Simulation summary

We ran scalar-relativistic ωB97M-V on an isolated system of one neutral molybdenum atom and one neutral technetium atom (lowest-energy electronic solution found, vs. two non-interacting atoms) (remark: not checked against measurements) and found that its interaction energy (0.7 Å apart) is 877.9 eV, its interaction energy (0.8 Å apart) is 519.4 eV, its interaction energy (0.9 Å apart) is 302.6 eV, its interaction energy (1 Å apart) is 176.7 eV, its interaction energy (1.1 Å apart) is 103.4 eV and its interaction energy (1.2 Å apart) is 59.77 eV.

When an isolated system of one neutral sulfur atom and one neutral mercury atom (lowest-energy electronic solution found, vs. two non-interacting atoms) is calculated with scalar-relativistic ωB97M-V (remark: not checked against measurements), the interaction energy (2.2 Å apart) is -0.516 eV and the interaction energy (2.4 Å apart) is -0.450 eV.

When an isolated system of one neutral calcium atom and one neutral gallium atom (lowest-energy electronic solution found, vs. two non-interacting atoms) is calculated with scalar-relativistic CCSD(T) (remark: not checked against measurements), the interaction energy (0.5 Å apart) is 1149.9 eV, the interaction energy (0.6 Å apart) is 615.0 eV, the interaction energy (0.7 Å apart) is 359.1 eV, the interaction energy (0.8 Å apart) is 226.0 eV, the interaction energy (0.9 Å apart) is 148.9 eV and the interaction energy (1 Å apart) is 99.83 eV.

When an isolated system of one neutral oxygen atom and one neutral silver atom (lowest-energy electronic solution found, vs. two non-interacting atoms) is calculated with scalar-relativistic r2SCAN (remark: not checked against measurements), the interaction energy (1.8 Å apart) is -1.964 eV.

We ran scalar-relativistic ωB97M-V on an isolated pair of neutral Ge and Re atoms (lowest electronic state found, relative to the separate atoms) (remark: not checked against measurements; lacks spin-orbit coupling, which matters here) and found that its interaction energy (1.6 Å apart) is 10.70 eV, its interaction energy (1.8 Å apart) is 2.187 eV, its interaction energy (2 Å apart) is -1.092 eV and its interaction energy (2.2 Å apart) is -2.015 eV.

We ran scalar-relativistic LDA on an isolated system of one neutral lithium atom and one neutral nitrogen atom (lowest-energy electronic solution found, vs. two non-interacting atoms) (remark: not checked against measurements) and found that its interaction energy (0.05 Å apart) is 4503.1 eV, its interaction energy (0.07 Å apart) is 2904.3 eV, its interaction energy (0.1 Å apart) is 1770.2 eV, its interaction energy (0.125 Å apart) is 1271.3 eV, its interaction energy (0.15 Å apart) is 952.5 eV and its interaction energy (0.2 Å apart) is 574.3 eV.

We ran scalar-relativistic MP2 on an isolated system of one neutral calcium atom and one neutral mercury atom (lowest-energy electronic solution found, vs. two non-interacting atoms) (remark: not checked against measurements) and found that its interaction energy (1.8 Å apart) is 10.01 eV, its interaction energy (2 Å apart) is 5.537 eV, its interaction energy (2.2 Å apart) is 2.969 eV, its interaction energy (2.4 Å apart) is 1.530 eV, its interaction energy (2.6 Å apart) is 0.742 eV and its interaction energy (2.8 Å apart) is 0.318 eV.

We ran scalar-relativistic r2SCAN on an isolated system of one neutral titanium atom and one neutral gold atom (lowest-energy electronic solution found, vs. two non-interacting atoms) (remark: not checked against measurements) and found that its interaction energy (0.7 Å apart) is 718.0 eV, its interaction energy (0.8 Å apart) is 417.5 eV and its interaction energy (0.9 Å apart) is 251.2 eV.

We ran scalar-relativistic LDA on an isolated system of one neutral chromium atom and one neutral lead atom (lowest-energy electronic solution found, vs. two non-interacting atoms) (remark: not checked against measurements) and found that its interaction energy (0.7 Å apart) is 777.7 eV, its interaction energy (0.8 Å apart) is 461.5 eV and its interaction energy (0.9 Å apart) is 287.6 eV.

We ran scalar-relativistic r2SCAN on an isolated system of one neutral xenon atom and one neutral cesium atom (lowest-energy electronic solution found, vs. two non-interacting atoms) (remark: not checked against measurements) and found that its interaction energy (0.35 Å apart) is 10500.2 eV, its interaction energy (0.4 Å apart) is 7303.0 eV, its interaction energy (0.45 Å apart) is 5233.8 eV, its interaction energy (0.5 Å apart) is 3831.8 eV, its interaction energy (0.6 Å apart) is 2113.8 eV and its interaction energy (0.7 Å apart) is 1287.6 eV.

When an isolated pair of neutral Rb and Cd atoms (lowest electronic state found, relative to the separate atoms) is calculated with scalar-relativistic ωB97M-V (remark: not checked against measurements), the interaction energy (3.5 Å apart) is 0.007 eV.

When an isolated pair of neutral Ca and Ir atoms (lowest electronic state found, relative to the separate atoms) is calculated with scalar-relativistic CCSD(T) (remark: not checked against measurements; lacks spin-orbit coupling, which matters here), the interaction energy (1 Å apart) is 140.5 eV, the interaction energy (1.1 Å apart) is 86.83 eV, the interaction energy (1.2 Å apart) is 53.47 eV, the interaction energy (1.3 Å apart) is 32.28 eV, the interaction energy (1.4 Å apart) is 18.83 eV and the interaction energy (1.5 Å apart) is 10.43 eV.